DFT results

Q: What does PBE give for In₂GaSbAs₂ in P3m1, trigonal?
A: The lattice constant a is 4.383 Å and the lattice parameter c is 21.52 Å.